MnTiVSe4 in Cm by r²SCAN → rms displacement along one axis at 298 K (Mn) 0.106 Å, rms displacement along one axis at 298 K (Ti) 0.088 Å, rms displacement along one axis at 298 K (V) 0.087 Å, rms displacement along one axis at 298 K (Se) 0.084 Å